trigonal TiMo₂CoP₄ in P3̄m1, no. 164; r²SCAN; real part of the dielectric constant at a wavelength of 633 nm: 9.4; imaginary dielectric function ε2(633 nm): 17
monoclinic Ga₃AsTeSe₂ in Cm, no. 8; r2SCAN+rVV10; average Ga Bader charge: 0.86 e; average As Bader charge: -0.74 e; average Te Bader charge: -0.40 e; average Se Bader charge: -0.72 e
rhombohedral MnCr₃Se₈ in R3̄m, no. 166; r2SCAN+rVV10; shear modulus μ: 15.5 GPa; Young's modulus: 41.4 GPa; ν: 0.34; crystallographic density Dx: 5.56 g cm⁻³; K: 40.6 GPa; universal anisotropy: 4.0
monoclinic Ba₂CrO₄ in P2₁/c, no. 14; r2SCAN+U; net spin moment: 0.00 μB/atom
monoclinic Zr₂Te₃ in P2₁/m, no. 11; r2SCAN+rVV10; worst-axis ρ0λ: 246 ×10⁻¹⁶ Ω m²
SrYBO4 in P21/m; r2SCAN shifted to the HSE06 gap; RI (long-wavelength limit): 1.82; clamped-ion dielectric permittivity ε(∞): 3.31; n(589 nm): 1.84; double refraction at long wavelengths: 0.039; birefringence (λ = 589 nm): 0.039; Abbe no.: 59
orthorhombic CaHfCu₁₀ in Pmmm, no. 47; r²SCAN; average Ca Bader charge: 1.38 e; average Hf Bader charge: 1.72 e; average Cu Bader charge: -0.31 e
Na3LaBi2S6 in C2/m; r²SCAN; closest Bi–S contact distance: 2.84 Å; closest La–S contact distance: 2.89 Å; closest Na–S contact distance: 2.89 Å
hexagonal Zr₆NiP₂ in P6̄2m, no. 189; r²SCAN; plasma frequency ωp: 3.12 eV; rms electron group velocity at EF: 3.10 ×10⁵ m/s; resistivity–mean free path product (ρλ): 16.3 ×10⁻¹⁶ Ω m²; smallest intraband plasma frequency: 2.21 eV; maximum Drude plasma frequency: 4.40 eV; ρ × λ (best axis): 8.39 ×10⁻¹⁶ Ω m²
triclinic AgNi₂TeO₆ in P1, no. 1; r2SCAN+U; VBM offset between the two spin channels: 0.25 eV; width of the fully spin-polarized energy window above the CBM: 1.46 eV
monoclinic Mg₆GaAl₂ in C2/c, no. 15; r²SCAN; ΔEf: 0.00 eV atom⁻¹
Ac2CuGaO6 in P4/mmm; r2SCAN shifted to the HSE06 gap; computed blueshift of the absorption onset from the bandgap: 0.30 eV; energy at which direct absorption first reaches 10 per micrometre: 2.27 eV; direct contribution to the absorption coefficient at 589 nm: 0.00 per μm; ideal solar conversion efficiency of a 0.5 micron thick PV cell without phonon-assisted absorption: 14.6 %
trigonal PbThI₆ in P3̄1c, no. 163; r2SCAN+rVV10; pressure derivative of the band gap: -108 meV/GPa; computed volumetric deformation potential of the energy gap: 1.98 eV; computed dE_g^dir/d ln V: 0.87 eV; K: 18.3 GPa
AgPdSbS3 in P212121; r²SCAN; ⟨V_Bader⟩(Ag): 21.1 Å³; ⟨V_Bader⟩(Pd): 19.5 Å³; ⟨V_Bader⟩(Sb): 24.7 Å³; ⟨V_Bader⟩(S): 23.5 Å³
Sr3Ga2O5Cl2 in P212121; r²SCAN; closest Ga–O contact distance: 1.81 Å; closest Sr–O contact distance: 2.42 Å; closest Sr–Cl contact distance: 3.00 Å
monoclinic Sc₂CrF₈ in C2/m, no. 12; r2SCAN+U; electron mass parallel to the b-axis: 1.9 m_0; electron m* at 26° relative to [101]: 1.9 m_0; electron m* at 2° relative to [101̄]: 12 m_0